Formula & Symmetry & Case & Method & Remark & Result \\
\hline
orthorhombic ZnMgO$_2$ & #26 & B dopant on a Mg site, ordered alloy & DD-RSH-CAM & - & distance from the B atom to its nearest neighbour, O (charge +1) 1.52 Å; displacement of the B atom from the lattice site (charge +1) 0.03 Å \\
Pca2_1 Hf$_{0.5}$Zr$_{0.5}$O$_2$(111) ferroelectric capacitor with Ir(111) electrodes under short-circuit boundary conditions & - & 6 cation planes thick, ordered alloy, fcc Ir strained to fit the film, abrupt single-domain model, polarization counted from cubic fluorite, polarized from bottom to top, with one O vacancy just above cation plane 4 from the bottom (by its place in the cubic fluorite), on a site that is threefold in the bulk, one per 45 Å², neutral cell & r2SCAN+rVV10 & not checked against measurements; the defect may be spread over several sites & number of electrons that the defect gives the bottom electrode's own atoms (Bader) 0.81; number of electrons that the defect gives the top electrode's own atoms (Bader) 0.09 \\
elementary step CCCH(O)O* + * → HCOO* + C2* on Ir(100) & - & - & RPBE//rev-vdW-DF2 & not checked against measurements & reaction energy (each species adsorbed separately) -1.10 eV \\
reaction Ru(hfac)2(CO)2* → Ru(hfac)(CO)2* + hfac* on Ru(0001) precovered with 3.8 CO per nm² & - & 1.59 nm² cell, hfac: hexafluoroacetylacetonate & rev-vdW-DF2 & a lower path may have been missed; DFT didn't follow the whole path; an earlier saddle may be higher & Ru-O distance in the transition state (breaking bond) 3.04 Å; magnitude of the transition state's imaginary frequency (rigid slab) 29 cm-1; net Bader charge on the adsorbate in the transition state -1.76 e; zero-point correction to the forward barrier -0.06 eV \\
Be-for-Ta substitution in amorphous TaB$_2$ & - & sample mean, one value per site & RPBE on r2SCAN geometries & not checked against measurements; a learned potential made the glass; some hops end in hardly any well; only 2 sites gave a value; sites were chosen for an easy hop of the host's atom & barrier to hop into a neighbouring Ta vacancy 0.55 eV \\
zinc-blende SiC & - & S dopant on a C site, charge state +1, 1 unpaired electron, free-carrier scattering neglected, defect concentration 1 × 10²⁰ cm⁻³ & HSE06 (partly with r2SCAN force constants) + T-matrix and Boltzmann transport & the same calculation in r2SCAN missed its lab check on dopants that give free carriers; leaves out scattering by the defect's spin or reorientation; may not be converged in the phonon mesh & lattice thermal conductivity at 300 K (with only the defect's mass change) 414 W/(m K) \\
the aqueous cleavage of the Nb-N bond of NbO(OH)2-NHNbO(OH)2 (a cluster model of the oxidised surface of a nitride of Nb) by H2O2 (keeping its O-O bond) & - & 3 further explicit waters, etchant at 1 mol/L, a path on which the metal first binds the new group & B3LYP-D4/C-PCM & this method missed its lab check; the metal has fewer neighbors than in many solids, so may react far more easily than its film; the metal may hold too few waters; ωB97M-V's barriers on metals are below measured ones; forms with a further bridge, which can be much lower, were left out & Gibbs energy rise at 25 °C (between the two points that set ωB97M-V's barrier) 11.2 kJ/mol \\
rutile GeO$_2$ & - & Ga dopant on a Ge site neighboring an Al dopant on a Ge site, charge 0, spin 1, about Cs symmetry, nucleus: Ge with 6 O at 1.83 to 1.95 Å, 1.95 Å from the atom with the most spin & PBEsol on HSE06 geometries & not a gapped ground state in this method & quadrupole coupling eQVzz/h of ⁷³Ge 16.8 MHz; net spin on the atom (in its Voronoi cell) -0.007 electrons \\
tetragonal NbAs & #109 & free-standing 2.95 nm thick (001) film, 20 atomic layers thick, inequivalent surfaces, Nb-terminated top covered by an ordered oxygen overlayer at 8.3 atoms nm⁻², T = 300 K, current ∥ the more conductive in-plane ⟨100⟩ axis & PBEsol on rescaled r2SCAN geometries & not checked against measurements & ballistic conductance per width 6.93 G₀/nm; ballistic conductance per cross-sectional area 0.184 ×10¹⁵ S/m²; ratio to the bulk's ballistic conductance per area 3.39; ratio to the bulk's conductivity (at the same constant relaxation time) 2.81; ratio to the clean film's ballistic conductance (along the same crystal direction) 0.769 \\
Si$_{0.5}$Ge$_{0.5}$(100)-(2×1):Cl (one Cl per dimer atom) & - & etch step H(g) → H (on the site's neighbour Si), with the surface's Ge-Si parted (the first reaction of H• near the Ge-Si back bond of (*Si)2(*SiCl)GeCl), near the site: one Si that starts bonded to Si at 2.34, Ge at 2.39, Ge at 2.40 and Ge at 2.40 Å, 1.22 nm² cell & rev-vdW-DF2//r2SCAN+rVV10 & not checked against measurements; one random arrangement of the alloy & adsorption energy before reaction (negative if bound) -0.08 eV; reaction energy (from the separated reactants to the product) -1.36 eV \\
the reaction Cu(P(CH3)3)(acac)(g) + 3 Al(CH3)3(g) → CuAl2(s) + Al(acac)(CH3)2(g) + P(CH3)3(g) + 7 CH3(g) & - & acac: acetylacetonate & rev-vdW-DF2 & this method missed its lab check, putting depositions too far uphill & electronic reaction energy 9.71 eV; reaction free energy with each gas at 1 bar (200 °C) 6.13 eV; reaction free energy with each gas at 1 bar (300 °C) 5.51 eV; reaction free energy with each gas at 1 bar (400 °C) 4.89 eV \\
reaction of MoI$_4$ with N$_2$H$_4$ to form Mo(NH$_2$NH)I$_3$ and HI in the gas phase & - & - & PW6B95-D3(BJ)//ωB97X-D3(BJ) & the same calculation in ωB97M-V missed its lab check on transition metals' reaction enthalpies & reaction enthalpy at 298 K 8.3 kJ/mol \\